Calculated properties

O_i defect in amorphous In-Zn oxide, cation ratio In:Zn = 1:3, site where the 0 charge state forms a peroxide anion, one O coordinated to three Zn at 1.98, 2.04 and 2.42 Å, the other to two Zn at 1.98 and 2.04 Å
functional: DD-PBE0
remark: a learned potential made the glass; not checked against measurements, and a related check on crystals missed; one site in one model; includes a lasting rearrangement of the glass
Ec − ε(2-/0): 0.85 eV

O_i defect in amorphous In-Ga oxide, cation ratio In:Ga = 3:1, where at net charge 0 the defect is a peroxide dumbbell, its two O ends bound to In at 2.09/2.23 Å and 2.20/2.22 Å respectively
functional: HSE06 (relaxed in HSE06)
remark: a learned potential made the glass; not checked against measurements, and a related check on crystals missed; one site in one model
Ec − ε(2-/1-): 1.09 eV
ε(2-/1-) − Ev: 1.15 eV

interstitial O in amorphous In-Ga-Zn oxide (In:Ga:Zn = 2:1:1), at a site where it rests at charge 0 as a peroxide ion, with O bonded to In at 2.18 Å, Ga at 2.19 Å, In at 2.24 Å, and O bonded to In at 2.11 Å
functional: HSE06
remark: a learned potential made the glass; not checked against measurements, and a related check on crystals missed; a single hole may be bound too weakly; one site in one model; a lower form of another sort isn't counted
Ec − ε(1-/0): 0.09 eV
Ec − ε(2-/1-): 1.48 eV
ε(1-/0) − Ev: 2.21 eV
ε(2-/1-) − Ev: 0.82 eV

substitutional N on the O site in amorphous Ga-Zn-O (Ga:Zn = 2:1), at an O site with original bond lengths of 1.83 and 1.84 Å (Ga–O) and 2.02 Å (Zn–O)
functional: HISS
remark: a learned potential made the glass; not checked against measurements, and a related check on crystals missed; a single hole may be bound too weakly; one site in one model
Ec − ε(0/1+): 2.45 eV
Ec − ε(1-/0): 1.00 eV
ε(0/1+) − Ev: 1.67 eV
ε(1-/0) − Ev: 3.12 eV

Cd_B–V_N complex in free-standing monolayer h-BN
functional: r2SCAN+rVV10
remark: the electrons may not be bound; the conduction band edge is a weakly bound state; such values missed their lab check
Ec − ε(2-/1-): -0.79 eV

oxygen vacancy (V_O) in amorphous indium gallium oxide with In:Ga = 1:1, mean of the samples
functional: HISS
remark: a learned potential made the glass; not checked against measurements
Ec − E(+2/0), lowest-energy site for each charge state: 0.00 eV

oxygen interstitial (O_i) in amorphous In2O3, where at net charge 0 the defect is a peroxide dumbbell, its two O ends bound to In at 2.12/2.20 Å and 2.17/2.21 Å respectively
functional: HSE06 (relaxed in HSE06)
remark: a learned potential made the glass; not checked against measurements, and a related check on crystals missed; one site in one model; includes a lasting rearrangement of the glass
Ec − ε(1-/0): 0.33 eV
Ec − ε(2-/1-): 1.09 eV
ε(2-/0) − Ev: 1.44 eV
ε(1-/0) − Ev: 1.81 eV
ε(2-/1-) − Ev: 1.06 eV

trigonal lithium metaniobate, tantalum-for-lithium substitution
functional: HSE06
remark: spin-orbit coupling matters here, and is left out; less sure for a partly filled d or f shell; the host's gap is unsure
Ec − ε(3+/4+): 1.00 eV
Ec − ε(2+/3+): 0.58 eV